First-principles data

Task: estimate the rev-vdW-DF2 result for F2 on the bare TiN(100) surface (coverage 0.86 per nm², reacted: split into 2 × F (on Ti), 1 F-F bond opened).
Answer: d_min(F_ads-Ti_surf) 1.81 angstrom

Task: estimate the RPBE result for CH3F on unpassivated C54-TiSi2(001) (molecularly adsorbed at 0.64 per nm²) (remark: the thin slab distorts; the surface is metastable, as it has a lower form).
Answer: d_min(F_ads-Ti_surf) 2.37 angstrom